PBEsol gives MgZnO2 (P3m1) a relative energy vs. Pmc21 ordering of 2.406 meV per atom.